HSE06 predicts that Tl2MgSnSe4 in P4_2/mcm, No. 132 has a computed energy band gap of 1.11 eV.